crystal, space group, case, theory, remark, surface formation energy [J m-2]
monoclinic In3Se2S2(110) surface, "C2/m, #12", 14.8 Å thick layer, HSE06, doubtful: it includes the strain energy of another functional's geometry, 0.21
cubic CsBH4(001) surface, "F-43m, #216", 3.6 Å thick layer, PET-OMAD-S (machine-learned potential), -, 0.10
tetragonal Ru2ZnAl3(101) surface, "P4/mmm, #123", 11.7 Å thick layer, PET-MAD-S 1.6 (machine-learned potential), -, 2.47
monoclinic Ti3Ta2C4(001) surface, "C2/m, #12", 13.0 Å thick layer, r2SCAN+SOC, doubtful: it includes the strain energy of another functional's geometry, 2.69